First-principles data

In experiments on CaCl2 (Pnnm), the density is 2.15 g/cm³ (given as specific gravity) and the cohesive energy is 291.5 kcal/mol, or 4.214 eV per atom. SrI2-type CaCl2 was studied in r2SCAN+rVV10, where its ρ equals 2.51 g/cm^3, its ΔE vs. competing phases equals -255 meV per atom and its E_coh equals 4.42 eV/atom.
LiGa2Br6Cl (#4) was studied in r2SCAN+rVV10, where its cell volume per atom equals 33 Å^3/atom.
Within r2SCAN+U, RuVO5 (#85) is found to have a theoretical VBM–CBM gap of 0.1 eV.
Within DFT-r2SCAN, ScNiAs2 (P-3m1) is found to have a formation energy from the elements of -0.8 eV/atom.
NbON (Pmmn) was studied in DFT-PBE, where its formation energy from the elements equals -1.6 eV/atom.
CoHBO3 (Cc) was studied in DFT-r2SCAN, where its maximum local magnetic moment equals 2.43 μ_B, its saturation magnetization equals 0.00 T and its min(E_non-FM) − E_FM equals -23.7 meV per magnetic atom.
Within DFT-PBE, Mg3Sn13 (Im-3m) is found to have a cell volume per atom of 27 Å^3/atom.
Within DFT-HSE06, CsSnAsSe3 (#160) is found to have a theoretical VBM–CBM gap of 1.6 eV.
Na2InAlTe4 (#82) was studied in DFT-r2SCAN, where its formation energy from the elements equals -0.8 eV/atom.
Within r2SCAN+U, Cr3WO6 (#146) is found to have a net magnetic moment μ of 0.0 μB per atom.
Within DFT-HSE06, Rb2Eu2OTe2 (#139) is found to have a maximum local magnetic moment of 6.79 μ_B, a saturation magnetization of 0.69 T and a min(E_non-FM) − E_FM of 0.0 meV per magnetic atom.
Within DFT-r2SCAN, Y4Rh7Ge6 (#229) is found to have a ρ of 8.60 g/cm^3, a ΔE vs. competing phases of -37 meV per atom, an E_coh of 5.58 eV/atom and a density of states at the Fermi energy of 0.51 per eV per atom.